NiAu<sub>8</sub> [#139], +1% uniaxial strain along [100] by r2SCAN → V/N 17 Å3/atom
Ge<sub>3</sub>Si<sub>13</sub> [#160] by PBEsol → V/N 20 Å3/atom
In<sub>2</sub>GaP<sub>2</sub>As [#107] by PBEsol → ΔH<sub>f</sub> 0.0 eV atom⁻¹
Mg2Lu2O5 [P63/mmc] by TASK → conduction-band effective mass 0.62 m0
CoPd [#51], +1.5% biaxial strain in the (001) plane by PBEsol → length of lattice vector a 4.286 Å, cell length b 2.676 Å, c-axis lattice parameter 4.493 Å, density 10.66 g/cm³, average nearest-neighbour interatomic distance 2.559 Å, minimum first-shell coordination distance d<sub>min</sub> of Co 2.559 Å
RuRh4Ni [Amm2] by SevenNet-l3i5 (machine-learned potential) → B<sub>0</sub> 238 GPa
LiO [P63/mmc], started as wurtzite by LDA → near-Fermi-level density of states (DOS, window half-width ≈ 0.2 eV) 1.143 states/eV per atom, energy per atom referenced to the P63/mmc structure 583.1 meV per atom
La<sub>2</sub>PdZnP<sub>2</sub>O<sub>2</sub> [#115] by MACE-MPA-0 (machine-learned potential) → B<sub>0</sub> 87 GPa
Hf<sub>2</sub>Ni<sub>2</sub>Au [#127], -3% biaxial strain in the (100) plane by r2SCAN → c-axis lattice parameter 3.169 Å, density 14.55 g/cm³, average nearest-neighbour interatomic distance 2.536 Å, minimum first-shell coordination distance d<sub>min</sub> of Au 2.676 Å, distance from Au to its farthest first-shell neighbor 3.169 Å, out-of-plane strain normal to (100) 2.836 %
InAl3NAs3 [Pmm2] by BEEF-vdW → theoretical E<sub>g</sub> 0.2 eV
LaPdCuZn [R3m] by r²SCAN+SOC → theoretical E<sub>g</sub> 0.0 eV
C22H14N2O2S [C2/c], +1.6% biaxial strain in the (100) plane, other dimensions held by rVV10 → theoretical lowest direct bandgap 1.603 eV